Calculated properties

We ran r²SCAN on Zr3TiO8 in P1 and found that its ρ is 5.43 g/cc, its energy relative to the most stable decomposition products is 22 meV per atom and its cohesive energy of the solid is 7.32 eV atom⁻¹. When K₂Cu₃S₂Br in R-3m is calculated with r²SCAN+rVV10, the ρ is 3.33 g/cc, the energy relative to the most stable decomposition products is 30 meV per atom and the cohesive energy of the solid is 3.64 eV atom⁻¹. When Ni2RhIr2 in C2/m is calculated with r²SCAN, the ρ is 15.78 g/cc, the energy relative to the most stable decomposition products is 40 meV per atom, the cohesive energy of the solid is 5.78 eV atom⁻¹ and the DOS(EF) is 1.18 per eV per atom. When LaPrTe₂ (lanthanum praseodymium telluride) in R-3m is calculated with r²SCAN+rVV10, the ρ is 6.71 g/cc, the energy relative to the most stable decomposition products is -4 meV per atom and the DOS(EF) is 0.60 per eV per atom. We ran rev-vdW-DF2 on ErTeI in Pmmn and found that its ρ is 6.34 g/cc and its energy relative to the most stable decomposition products is 7 meV per atom. When InBr₃ (indium bromide) in P-3 is calculated with r²SCAN, the ρ is 4.67 g/cc and the cohesive energy of the solid is 2.59 eV atom⁻¹. In experiments on InBr3 (C2/m), the cohesive energy is 2.59 eV per atom (heats of formation). In experiments on InBr3 (monoclinic, C2/m), the density is 4.74 g/cm³. We ran r²SCAN+rVV10 on Sn₃SeS₂ in Pnma and found that its ρ is 5.42 g/cc, its energy relative to the most stable decomposition products is 3 meV per atom and its cohesive energy of the solid is 3.71 eV atom⁻¹. When ZrSiO₄ in I4₁/amd is calculated with GGA-PBEsol, the ρ is 4.65 g/cc and the energy relative to the most stable decomposition products is -36 meV per atom. When ZrSiO4 (I41/amd) is measured, the density is 4.56 g/cm³ (zircon). We ran r²SCAN+U on Fe₂Cr₃O₁₂ (iron chromium oxide) in R-3 and found that its ρ is 2.98 g/cc and its energy relative to the most stable decomposition products is -25 meV per atom. When BaGa2O4 in P21 is calculated with r²SCAN, the ρ is 5.10 g/cc, the energy relative to the most stable decomposition products is 7 meV per atom and the cohesive energy of the solid is 5.14 eV atom⁻¹. We ran r²SCAN on the Pd-Cu-Sn compound Pd₂CuSn₄ in R-3m and found that its ρ is 8.58 g/cc, its energy relative to the most stable decomposition products is 26 meV per atom, its cohesive energy of the solid is 3.85 eV atom⁻¹ and its DOS(EF) is 0.38 per eV per atom. We ran r²SCAN+rVV10 on GaAl₃N₄ (gallium aluminum nitride) in P3m1 and found that its ρ is 4.04 g/cc, its energy relative to the most stable decomposition products is 6 meV per atom and its cohesive energy of the solid is 5.61 eV atom⁻¹. When BiTe (bismuth telluride) in R3m is calculated with r²SCAN+rVV10, the ρ is 8.10 g/cc, the energy relative to the most stable decomposition products is 51 meV per atom, the cohesive energy of the solid is 2.70 eV atom⁻¹ and the DOS(EF) is 0.44 per eV per atom. In the lab, BiTe (tsumoite, P-3m1) shows a density of 8.23 g/cm³ (calculated from X-ray cell). We ran r²SCAN+rVV10 on AgGeO(AsO₄) in Pna2₁ and found that its ρ is 5.59 g/cc and its cohesive energy of the solid is 4.39 eV atom⁻¹. We ran r²SCAN on Zn₂SnAs₂Se in I-4m2 and found that its ρ is 5.41 g/cc, its energy relative to the most stable decomposition products is 10 meV per atom and its cohesive energy of the solid is 2.86 eV atom⁻¹. When Rb₆O (rubidium oxide) in Cmmm is calculated with optB86b-vdW, the ρ is 2.07 g/cc, the energy relative to the most stable decomposition products is 28 meV per atom and the DOS(EF) is 0.59 per eV per atom. We ran r²SCAN on Cu₃Ta₂O₈ (copper tantalum oxide) in P-1 and found that its ρ is 7.53 g/cc, its energy relative to the most stable decomposition products is 39 meV per atom and its cohesive energy of the solid is 5.85 eV atom⁻¹. We ran r²SCAN+U on GaVO₄ (gallium vanadium oxide) in P-1 and found that its ρ is 4.08 g/cc and its energy relative to the most stable decomposition products is -20 meV per atom. We ran r²SCAN on Ba₄Al₆O₁₃ (barium aluminum oxide) in P6₃mc and found that its ρ is 3.79 g/cc, its energy relative to the most stable decomposition products is 125 meV per atom and its cohesive energy of the solid is 6.06 eV atom⁻¹. We ran r²SCAN+rVV10 on Sc₃GeTe₂ in Immm and found that its ρ is 5.38 g/cc, its energy relative to the most stable decomposition products is 18 meV per atom, its cohesive energy of the solid is 4.88 eV atom⁻¹ and its DOS(EF) is 0.39 per eV per atom. When CuMgV2O7 in P2/c is calculated with r²SCAN+U, the ρ is 3.68 g/cc and the energy relative to the most stable decomposition products is 10 meV per atom. We ran r²SCAN+rVV10 on Pd₂SnS₆ (palladium tin sulfide) in P-3m1 and found that its ρ is 4.72 g/cc, its energy relative to the most stable decomposition products is 79 meV per atom and its cohesive energy of the solid is 3.75 eV atom⁻¹. We ran r²SCAN on Ca₂HfTaO₆ (calcium hafnium tantalum oxide) in P2₁/c and found that its ρ is 7.14 g/cc, its energy relative to the most stable decomposition products is 85 meV per atom, its cohesive energy of the solid is 6.89 eV atom⁻¹ and its DOS(EF) is 0.14 per eV per atom. We ran r²SCAN on the V-Os compound VOs₇ in P-6m2 and found that its ρ is 20.50 g/cc, its cohesive energy of the solid is 7.70 eV atom⁻¹ and its DOS(EF) is 0.69 per eV per atom.